{"compound": "YPd2Cu2Ag", "space_group": "Imm2", "method": "r²SCAN", "formation energy per atom [eV atom⁻¹]": -0.49}
{"compound": "C6H18N4O6", "space_group": "P21/c", "method": "HSE", "calculated energy gap [eV]": 5.67}
{"compound": "SrPdZn2", "space_group": "R3m", "method": "r²SCAN", "average volume per atom [A^3/atom]": 22.5}
{"compound": "Hf3VFe8", "space_group": "R3m", "method": "r²SCAN + SOC", "orbital moment of V for c-axis magnetisation [μB]": -0.080, "orbital contribution to the V magnetic moment with spins oriented along the a axis [μB]": -0.065}